Simulation summary

Nb3V2Te4 (Cm) | PBEsol | average of the 7 shortest interatomic distances from the V site: 2.755 Å
SrS (Pm-3m), at 1.5 GPa | LDA | m_h* (harmonic average over directions): 0.405 m0
MgSn2Se3 (C2/c) | HSE06 | heat of formation: -0.69 eV/atom
RuCu3Al4 (P4/mmm) | r2SCAN | a: 4.178 Å | cell parameter along the c axis: 5.947 Å | ρ_calc: 6.393 g cm⁻³ | nearest-neighbor distance averaged over all atoms: 2.562 Å
Ba3SrPd4Te4 (C2), +1.5% biaxial (010) strain at constant perpendicular cell length | HSE06 | calculated minimum vertical band gap: 0.771 eV
trititanium aluminide (P6_3/mmc), -1% biaxial strain parallel to (11-20) | EAM (force field) | strain energy per atom: 2.343 meV/atom | mean in-plane stress (negative in compression): -2.175 GPa
MnFeAu4Zn2 (P4/mmm) | LDA | density of states within about 0.2 eV of the Fermi energy: 0.530 states/eV per atom | degree of spin polarisation around E_F: -44.28 % | highest spin magnetic moment among all atomic sites: 3.948 μB
MnPdP (Pmmn), two-up, two-down spin sequence | PBEsol | cell volume per atom: 12.8 A^3/atom